Computed values

crystal & case & method & configuration coordinate displacement ΔQ for the +2/+1 transition [amu^½ Å] & peak atomic displacement for the +2/+1 charge-state pair [angstrom] \\
\hline
AlN & complex of a Ca dopant on an Al site and a vacant N site, spin magnetic moments of 0 and 1 μB in charge states +2 and +1, respectively & HSE06 & 2.68 & 0.31 \\